Calculated properties

formula & space group & case & method & remark & result \\
\hline
C40 TaSi2 & P6422 & - & HSE06 & - & density of electronic states g(E) within roughly 0.2 eV on either side of the Fermi level 0.262 states/eV per atom \\
cubic InZnMg & F-43m & - & MS2 & - & density of electronic states g(E) within roughly 0.2 eV on either side of the Fermi level 0.328 states/eV per atom; mean Fermi velocity ⟨vF⟩ 10.93 10⁵ m/s \\
tetragonal Mn2Au3 & I4/mmm & - & LDA (VWN) & not the ground state & density of electronic states g(E) within roughly 0.2 eV on either side of the Fermi level 0.496 states/eV per atom; spin polarization ratio near the Fermi energy -33.61 %; largest atomic spin magnetic moment 3.772 μ_B \\
BaAuSn & P-6m2 & - & MVS & - & density of electronic states g(E) within roughly 0.2 eV on either side of the Fermi level 0.618 states/eV per atom; mean Fermi velocity ⟨vF⟩ 4.926 10⁵ m/s \\
rhombohedral cadmium germanium nitride & R3m & keeping the ZnGeN2 lattice & r2SCAN+rVV10 & - & density of electronic states g(E) within roughly 0.2 eV on either side of the Fermi level 0.071 states/eV per atom \\
tetragonal Pt2TiHfCa & I-4m2 & - & vdW-DF & - & density of electronic states g(E) within roughly 0.2 eV on either side of the Fermi level 0.670 states/eV per atom \\
α-titanium & P63/mmc & +2% strain applied along the [0001] axis & MS-PBEl & - & density of electronic states g(E) within roughly 0.2 eV on either side of the Fermi level 1.004 states/eV per atom; mean Fermi velocity ⟨vF⟩ 2.924 10⁵ m/s; strain energy per atom 2.066 meV/atom; stress along the uniaxial loading direction (positive for tension) 3.416 GPa \\
rhombohedral FeCr3Mo2 & R-3m & - & LDA & - & density of electronic states g(E) within roughly 0.2 eV on either side of the Fermi level 1.415 states/eV per atom \\
rhombohedral NiCo2Ge2 & R3m & -0.8% strain applied along the [11-20] axis & r2SCAN+SOC & - & density of electronic states g(E) within roughly 0.2 eV on either side of the Fermi level 0.488 states/eV per atom \\
tetragonal AgPdZr & P4/nmm & - & HSE06 & - & density of electronic states g(E) within roughly 0.2 eV on either side of the Fermi level 0.382 states/eV per atom \\
Al4N2PSb & Pm & +1.5% uniaxial strain along [001] & MGGAC & - & density of electronic states g(E) within roughly 0.2 eV on either side of the Fermi level 0.107 states/eV per atom \\
cubic InLa7 & Fm-3m & +4.5% strain applied along the [110] axis & AM05 & - & density of electronic states g(E) within roughly 0.2 eV on either side of the Fermi level 1.284 states/eV per atom; strain energy per atom 8.416 meV/atom; stress along the uniaxial loading direction (positive for tension) 1.614 GPa \\
half-Heusler PtMgSb & F-43m & - & LAK & - & density of electronic states g(E) within roughly 0.2 eV on either side of the Fermi level 0.396 states/eV per atom; mean Fermi velocity ⟨vF⟩ 8.412 10⁵ m/s \\
cubic GaLi3 & Fm-3m & keeping the Li3Au lattice & r2SCAN & - & density of electronic states g(E) within roughly 0.2 eV on either side of the Fermi level 0.361 states/eV per atom; mean Fermi velocity ⟨vF⟩ 8.811 10⁵ m/s; intraband plasma frequency ωp (isotropic average) 7.062 eV; direction-averaged ρλ 9.049 10⁻¹⁶ Ω m² \\
tetragonal SnZnMg4 & P4/mmm & - & rMS-RPBEl & - & density of electronic states g(E) within roughly 0.2 eV on either side of the Fermi level 0.343 states/eV per atom \\
trigonal GeSn6C & P3m1 & - & PBEsol & - & density of electronic states g(E) within roughly 0.2 eV on either side of the Fermi level 0.342 states/eV per atom \\
cubic AuCuY2 & Fm-3m & - & HISS & - & density of electronic states g(E) within roughly 0.2 eV on either side of the Fermi level 0.431 states/eV per atom; mean Fermi velocity ⟨vF⟩ 5.854 10⁵ m/s \\
tetragonal InNb5 & P4/mmm & - & N12 & - & density of electronic states g(E) within roughly 0.2 eV on either side of the Fermi level 0.805 states/eV per atom \\
BaCu2BP & I4mm & - & vdW-DF & - & density of electronic states g(E) within roughly 0.2 eV on either side of the Fermi level 0.433 states/eV per atom \\
tetragonal NiTaGe2 & P4/mmm & - & rev-vdW-DF2 & - & density of electronic states g(E) within roughly 0.2 eV on either side of the Fermi level 1.078 states/eV per atom; mean Fermi velocity ⟨vF⟩ 3.046 10⁵ m/s \\
orthorhombic InBiSb2Se6 & Imm2 & - & HSE06 & doubtful & density of electronic states g(E) within roughly 0.2 eV on either side of the Fermi level 0.358 states/eV per atom \\
cubic Zn2AgSc & F-43m & - & PBEsol & - & density of electronic states g(E) within roughly 0.2 eV on either side of the Fermi level 0.403 states/eV per atom; mean Fermi velocity ⟨vF⟩ 5.963 10⁵ m/s; Hill shear modulus 28.72 GPa; Young's modulus E in the Hill approximation 78.48 GPa; elastic constant C11 113.1 GPa; elastic constant C12 90.17 GPa \\
Pt2Pd2In & Immm & - & HSE12 & - & density of electronic states g(E) within roughly 0.2 eV on either side of the Fermi level 0.398 states/eV per atom \\
orthorhombic IrTi & Cmmm & - & LDA & - & density of electronic states g(E) within roughly 0.2 eV on either side of the Fermi level 0.798 states/eV per atom; mean Fermi velocity ⟨vF⟩ 3.620 10⁵ m/s \\
tetragonal ZnRu2Y3 & P4/mmm & - & PBEsol & - & density of electronic states g(E) within roughly 0.2 eV on either side of the Fermi level 0.672 states/eV per atom; Hill shear modulus 41.22 GPa; Young's modulus E in the Hill approximation 108.0 GPa; elastic constant C11 173.7 GPa; elastic constant C12 64.90 GPa; elastic constant C13 63.40 GPa \\
tetragonal MoSc2Si5 & I4mm & - & MS-PBEl & - & density of electronic states g(E) within roughly 0.2 eV on either side of the Fermi level 0.510 states/eV per atom \\
tetragonal CaGeN & P4/nmm & [001] axis strained by +3%, remaining dimensions unchanged & HSE06 & - & density of electronic states g(E) within roughly 0.2 eV on either side of the Fermi level 0.148 states/eV per atom; strain energy per atom 11.27 meV/atom; stress along the uniaxial loading direction (positive for tension) 7.178 GPa \\
trigonal MoTiNbS6 & P3m1 & - & r2SCAN+rVV10 & - & density of electronic states g(E) within roughly 0.2 eV on either side of the Fermi level 0.409 states/eV per atom \\
hexagonal lanthanum aluminum germanide & P6/mmm & - & PBEsol & - & density of electronic states g(E) within roughly 0.2 eV on either side of the Fermi level 0.340 states/eV per atom; intraband plasma frequency ωp (isotropic average) 3.138 eV; in-plane Drude plasma frequency 3.237 eV; intraband plasma frequency ωp (E ∥ c) 2.929 eV; direction-averaged ρλ 26.77 10⁻¹⁶ Ω m²; in-plane ρ0 × λ (⊥ c) 26.38 10⁻¹⁶ Ω m² \\
MoAs & Cmcm & - & revTPSS & - & density of electronic states g(E) within roughly 0.2 eV on either side of the Fermi level 0.899 states/eV per atom; mean Fermi velocity ⟨vF⟩ 4.090 10⁵ m/s \\
rhombohedral Zr2HfC2 & R-3m & keeping the HfTi2C2 lattice & optB88-vdW & - & density of electronic states g(E) within roughly 0.2 eV on either side of the Fermi level 0.384 states/eV per atom \\
hexagonal AlAuV4C2 & P-6m2 & - & MS2 & - & density of electronic states g(E) within roughly 0.2 eV on either side of the Fermi level 0.511 states/eV per atom \\